Calculated properties

Formula  Space group  System  Theory  Result
orthorhombic SiO2  C222_1, no. 20  (001) biaxial strain, ε = -1%  r2SCAN meta-GGA  distance from oxygen to the furthest atom in its first coordination sphere 1.615 Å; lattice strain perpendicular to the (001) planes 0.021 %
SnSiO4  Cmmm  +1% biaxial strain in the (010) plane  DFT (PBEsol)  distance from oxygen to the furthest atom in its first coordination sphere 2.271 Å; lattice strain perpendicular to the (010) planes -0.222 %